orthorhombic AgAu₃ (space group Pmm2), 4.5 GPa / HSE06 / volume: 17.1 Å³/atom
monoclinic Ge₃TiO₈ (space group P2/m), using the Ge₃SiO₈ cell parameters / MS2 / computed smallest direct gap: 2.004 eV
orthorhombic Ga₂LuN₃ (space group Imm2) / AM05 / volume: 12.9 Å³/atom
trigonal Zn₃Ca₃S₅Se (space group P3m1) / PBEsol (remark: without LO-TO splitting) / highest zone-center phonon frequency: 371 cm-1
Sr3Bi2Se6 (space group R-3m), -1% uniaxial strain along [1-100] / HISS / computed smallest direct gap: 1.486 eV
rhombohedral Hf₂MgC (space group R3m) / PBEsol / volume: 17.8 Å³/atom
tetragonal MnTa₃ (space group P4/mmm) / PBEsol / volume: 15.8 Å³/atom
cubic Ni₂Sc (space group Fd-3m) / r2SCAN+rVV10 / density of states within about 0.2 eV of the Fermi level: 0.681 states/eV per atom
HfZrMo3Cr (space group R3m) / PBEsol / volume: 16.9 Å³/atom
orthorhombic Rh₂Re (space group Cmcm) / SevenNet-0 (machine-learned potential) / volume: 14.4 Å³/atom
zinc-blende BP (space group F-43m), -1.2% biaxial strain in the (111) plane / SOGGA / energy relative to the unstrained cell: 4.991 meV/atom / mean in-plane stress, positive in tension: -5.799 GPa
monoclinic Cu₃Y₂LaO₆ (space group C2/m) / N12 / mean electronic relative permittivity: 4.599 / long-wavelength refractive index (mean over directions): 2.145